First-principles data

formula & space group & case & method & remark & result \\
\hline
monoclinic Bi3SeS3 & P2_1/m, No. 11 & - & rev-vdW-DF2 & doubtful & density of states within about 0.4 eV of the Fermi energy 0.242 states/eV per atom \\
ScMnAl & Imma & neutral Mn-on-Al antisite, 36-atom cell & r²SCAN+rVV10 & - & density of states within about 0.4 eV of the Fermi energy 0.943 states/eV per atom; spin polarization near E_F -41.15 %; net spin magnetic moment per cell 32.69 μ_B; highest spin magnetic moment among all atomic sites 3.131 μ_B \\